DFT results

## potassium gold copper selenide K2AuCuSe2 (C2/m), -0.75% isotropic strain within the (010) plane
hybrid DFT (HSE06) results
distance from potassium to the furthest atom in its first coordination sphere: 3.644 Å
lattice strain Δd/d_0 of the (010) planes: 0.453 %

## potassium sulfide K2S3 (Cmc2_1), ε_[100] = +2.4%, uniaxial
DFT-PBEsol results
distance from potassium to the furthest atom in its first coordination sphere: 3.571 Å
average transverse strain: -0.696 %

## Fr3KBr4 (Cmmm), +3% uniaxial strain along [010]
hybrid DFT (HSE06) results
distance from potassium to the furthest atom in its first coordination sphere: 3.621 Å
average transverse strain: -0.404 %

## K2PdHg2Cl8 (C2/m), +3% biaxial strain in the (100) plane
hybrid DFT (HSE06) results
distance from potassium to the furthest atom in its first coordination sphere: 4.186 Å
lattice strain Δd/d_0 of the (100) planes: -0.629 %

## KPH (P1)
DFT-PBEsol results
distance from potassium to the furthest atom in its first coordination sphere: 2.703 Å

## OsKRbO2F4 (Cm), P = 8 GPa
hybrid DFT (HSE06) results
distance from potassium to the furthest atom in its first coordination sphere: 3.064 Å
ΔV/V: -16.84 %

## ordered Rb0.5K0.5AgCl3 (P-1), P = 8 GPa
DFT (r2SCAN) results
remark: doubtful: two programs disagree under PBEsol
distance from potassium to the furthest atom in its first coordination sphere: 3.503 Å

## KNaTa2O6 (Amm2), +4.5% biaxial strain in the (001) plane, other dimensions held
DFT-PBEsol results
distance from potassium to the furthest atom in its first coordination sphere: 2.958 Å